Calculated properties

surface reaction HCOOH_ads → CHOH_ads + O_ads on single-crystal W(110) / harmonic transition-state theory on rev-vdW-DF2 (remark: this method missed its lab check on barriers) / lg(k_fwd/s⁻¹) at 200 °C: 9.8 / lg(k_fwd/s⁻¹) at 300 °C: 10.4 / lg(k_fwd/s⁻¹) at 400 °C: 10.8 / log10 of the reverse rate constant in s⁻¹ at 300 °C, per site at unit coverages: -1.7 / log10 of the probability of reaction per surface impingement from the gas at 300 °C: 0.0
polar orthorhombic (Pca21) Hf0.5Zr0.5O2 with Lu on 6.25% of the cation sites and Ta on 6.25% of the cation sites, stress-free, one quasi-random Hf14Zr14Lu2Ta2O64 cell, uniform polarization reversal with the polar and spacer layers swapping roles / DFT-PBEsol (remark: the same calculation in r2SCAN+rVV10 missed its lab check; another path to the same state is lower; real films switch at far lower fields) / intrinsic coercive field from the maximum slope of the switching path, forward: 14.9 MV/cm / ideal coercive field from the steepest point of the switching energy profile, backward: 14.9 MV/cm
Al₂O₃ on (0001)-oriented SiC (4H polytype), C atom (bonded to 3 Si at 1.82 to 1.85 Å and 1 Al at 2.33 Å; 0.0 Å from the defect's centre; 0.9 Å into the 4H-SiC from the interface at the C face (000-1) of 4H-SiC) at a C dangling bond (backed by three Si) (charge -1; 0.9 Å into the 4H-SiC from the interface at the C face (000-1) of 4H-SiC) in a stack / PBEsol ΔSCF on HSE06 geometries (remark: atoms' shifts narrowly missed their lab check; one small model of the interface) / C 1s binding energy minus its average over interior sites of the 4H-SiC without the defect: -1.13 eV / C 1s ΔBE (initial-state part, ref. mean BE inside 4H-SiC without the defect): -1.09 eV / C 1s final-state shift with respect to the mean line in the interior of pristine 4H-SiC: -0.04 eV
orthorhombic-phase (100) Hf₀.₅Zr₀.₅O₂ on top of a-SiO₂, Zr atom (bonded to 6 O at 1.99 to 2.20 Å; 2.4 Å from the defect's centre; 3.8 Å into the orthorhombic Hf0.5Zr0.5O2 from the interface) at an O vacancy (charge +2; 3.0 Å into the orthorhombic Hf0.5Zr0.5O2 from the interface) in a stack / HSE06 ΔSCF (remark: atoms' shifts narrowly missed their lab check; one small model of the interface; the alloy is an ordered stand-in) / core-level Zr 3d binding-energy shift (relative to the mean line inside the orthorhombic Hf0.5Zr0.5O2 without the defect): 0.34 eV